We ran LDA on Ti2NbN3 [C2/m] and found that its electronic density of states near the Fermi level (within about 0.4 eV) is 0.419 states/eV per atom, its VRH shear modulus G is 194.3 GPa and its polycrystalline Young's modulus (Hill) is 486.8 GPa.